Q: What does PBEsol give for HfO2: polar orthorhombic HfO2 with 1 C and 1 Zr added, and 1 Hf and 2 O removed, in charge state +2, structure f53c7b?
A: The energy from the start is 0.24 eV.

Task: estimate the r2SCAN result for H in an interstitial position (H_i) in Ca6 O8 Zr1 (Fm-3m, cubic).
Answer: binding energy of one added H atom -2.22 eV, volume that one added H atom takes up 1.2 Å³ and change of the cell's net moment with one H atom added 1 μB